Simulation summary

When an O atom (neighbours Ga at 1.96 Å (which has 4 O), Ga at 1.98 Å (4 O), Zn at 1.98 Å (4 O), Zn at 2.24 Å (4 O); 2.81 Å from the defect) at an O vacancy (charge +2; the missing O was bonded to 2 Ga and 2 Zn; nearest metals Zn at 2.1 Å, Ga at 2.5 Å, Zn at 2.5 Å, Ga at 3.3 Å and Ga at 3.3 Å) in amorphous 1:3:6 indium-gallium-zinc oxide is calculated with r2SCAN meta-GGA (remark: such values missed their lab check; a learned potential made the glass; includes a lasting rearrangement of the glass), the C_Q (e²qQ/h) of ¹⁷O is 3.36 MHz and the quadrupole asymmetry parameter η is 0.63.

We ran HSE06 on r2SCAN geometries on an O atom (bonded to 1 In, 1 Ga and 2 Zn; 2.64 Å from the defect) at an O vacancy holding one H (charge -1; as H on metal; the missing O was bonded to 3 In and 1 Zn; nearest metals In at 2.0 Å, Zn at 2.4 Å, In at 2.4 Å, In at 2.5 Å and Zn at 2.9 Å) in amorphous 2:1:3 indium-gallium-zinc oxide (remark: such values missed their lab check; a learned potential made the glass; metals trap two of the electrons, and in HSE06 such forms are almost never as stable as charge +1; includes a lasting rearrangement of the glass) and found that its C_Q (e²qQ/h) of ¹⁷O is 1.55 MHz.

When an O atom (bonded to 2 Ga and 1 Zn at 1.82 to 2.00 Å) in amorphous Ga-Zn-O with Ga:Zn = 5:1 (pristine, quenched model 7) is calculated with LAK on r2SCAN geometries (remark: such values missed their lab check; a learned potential made the glass), the C_Q (e²qQ/h) of ¹⁷O is 5.38 MHz.

We ran r2SCAN with semicore states on an O atom (bonded to 2 In and 1 Ga at 1.84 to 2.21 Å) in amorphous 2:3:1 indium-gallium-zinc oxide (pristine, quenched model 6) (remark: such values missed their lab check; a learned potential made the glass) and found that its C_Q (e²qQ/h) of ¹⁷O is 5.61 MHz.